DFT results

According to r2SCAN+rVV10 on rescaled r2SCAN geometries, the bound Cl–vacancy pair, with the vacancy on the Si site, in ZrSi2 [Cmcm] (lowest-energy Si site, Cl coordinated by 10 Si and 4 Zr) (remark: not checked against measurements; includes the vacancy's move to another kind of site) has a vacancy trapping energy of interstitial chlorine neglecting zero-point energy (positive when trapping is favorable) of 3.69 eV and a trapping energy of interstitial chlorine at the vacancy (positive if trapping is favourable, including r2SCAN zero-point energy) of 3.70 eV.

According to r²SCAN, the bound Cl–vacancy pair, with the vacancy on the C site, in V2AlC [P63/mmc] (Cl in 6-fold V coordination) (remark: not checked against measurements) has a vacancy trapping energy of interstitial chlorine neglecting zero-point energy (positive when trapping is favorable) of 2.11 eV and a ZPE-corrected binding energy of interstitial chlorine to the vacancy (positive for attraction) of 2.09 eV.